Computed values

Compound  Symmetry  Case  Method  QTAIM charge of the Sn atom with the defect in the +1 charge state [e]  QTAIM charge of the Sn atom with the defect in the 0 charge state [e]
InAl3As4  P-43m  Sn on In's site, an ordered alloy  DFT (r2SCAN)  0.86  0.74